DFT results

Calculations on arsenic substituting for selenium (site 2 of 7) in Zr2Hf2SSe7 (P3m1) (1 in 28) with optB88-vdW (remark: doubtful: it includes the strain energy of another functional's geometry) yield a ΔE_sub of 2.1 eV.